Compound  Space group  System  Theory  Hydrostatic tensile stress (at 0.8% mean linear strain) [GPa]  Hydrostatic tensile stress (at 2% mean linear strain) [GPa]  Hydrostatic tensile stress (at 4% mean linear strain) [GPa]  Hydrostatic tensile stress (at 6% mean linear strain) [GPa]  Hydrostatic tensile stress (at 8% mean linear strain) [GPa]  Hydrostatic tensile stress (at 10% mean linear strain) [GPa]
AlCo  #221  under hydrostatic tension  RPBE  3.85  8.86  15.4  20.1  23.7  25.9